Simulation summary

## N at a subsurface interstitial site of the Si-terminated hexagonal-phase MoSi2(10-11) surface, the most weakly bound atom of an adsorbed layer of 9.8 N atoms/nm² (7 per cell), with the others left on the surface, most stable site up to 2.15 Å deep
r²SCAN+rVV10 on rescaled rev-vdW-DF2 geometries results
remark: the same calculation in rev-vdW-DF2 missed its lab check on pure metals; the layer reconstructs the surface, and other reconstructions may be lower; a whole plane shifted sideways, so it may depend on the slab's size
ΔE relative to on-surface N: -0.09 eV

## interstitially dissolved nitrogen just under the stepped (211) face of iridium, the most weakly bound atom of an adsorbed layer of 5.5 N atoms/nm² (4 per cell), with the others left on the surface, most stable site 2.15 to 4.3 Å deep
RPBE on rescaled rev-vdW-DF2 geometries results
remark: the same calculation in rev-vdW-DF2 missed its lab check on pure metals; reference state: metastable, as a structure with two adatoms bonded lies lower
ΔE relative to on-surface N: 2.66 eV

## sub-surface interstitial N below Ni(111) in its ferromagnetic state, the most weakly bound atom of an adsorbed layer of 4.2 N atoms/nm² (2 per cell), with the others left on the surface, most stable site 2.15 to 4.3 Å deep
RPBE on rescaled rev-vdW-DF2 geometries results
remark: the same calculation in rev-vdW-DF2 missed its lab check on pure metals
ΔE relative to on-surface N: 0.91 eV